According to rev-vdW-DF2, a bilayer of α-In2Se3 (fourfold side down) on α-In2Se3 (fourfold side up) midway between AcBbA BcCaB and AcBbA CaAbC stacking (at -2% biaxial strain, sites lettered from the bottom, anions in capitals) (remark: not checked against measurements; a layer's own planes slip at some shifts, so it may keep its form only by symmetry; sensitive to the choice of valence shells) has a relative stacking energy ΔE (reference: AcBbA BcCaB) of 17.91 meV per unit cell and an interlayer spacing d (between the facing atomic planes) of 3.189 Å.